Compound	Space group	Method	Result
Ta$_{5}$S$_{8}$	#12	HSE	largest magnitude of the magnetisation integrated over one Ta-centred atomic sphere 0.38 Bohr magnetons
AgZnAl$_{14}$	#38	r²SCAN	volume 16.0 Å3/atom
Co$_{2}$RhIr$_{9}$	#123	HSE	calculated E$_{g}$ 0.00 eV
Cr$_{3}$Nb$_{6}$O$_{11}$	#164	r²SCAN+U	net magnetization 0.23 μ_B/atom
ScCo$_{4}$Zn$_{8}$	#139	r²SCAN	formation energy per atom -0.15 eV atom⁻¹
Ba$_{2}$Bi$_{2}$O$_{7}$	#74	r²SCAN	average Bader volume per Ba atom 23.9 Å^3; average Bader volume per Bi atom 13.1 Å^3; average Bader volume per O atom 15.2 Å^3
RbInNpCl$_{6}$	#102	r²SCAN+rVV10	magnetization 0.11 T
ordered Mg$_{0.5}$Zn$_{0.5}$In	#166	r²SCAN	real part of the dielectric function at 633 nm -34; imaginary part of the dielectric function at 633 nm 30
Ta$_{4}$Nb$_{5}$Au	#123	r²SCAN	partial DOS of Ta 5d states at E$_{F}$ per eV and Ta atom 0.85; partial DOS of Nb 4d states at E$_{F}$ per eV and Nb atom 1.07; partial DOS of Au 5d states at E$_{F}$ per eV and Au atom 0.19
Pt5AgAs	P4/mmm	r²SCAN	⟨ε$_{2}$^inter⟩ (800–2500 nm) 42
ZrZn$_{11}$Al	#12	r²SCAN	formation energy per atom -0.14 eV atom⁻¹
CuScS$_{2}$	#156	r²SCAN	average partial charge on copper by Bader partitioning 0.55 e; average partial charge on scandium by Bader partitioning 1.84 e; average partial charge on sulfur by Bader partitioning -1.19 e